Calculated properties

BaSrTiSnO6 (space group F-43m); PBEsol (remark: doubtful: the cell and its end members may not have kept one structure); alloy formation enthalpy from the Fm-3m parent compounds Ba2TiSnO6 and Sr2TiSnO6 4.983 meV atom⁻¹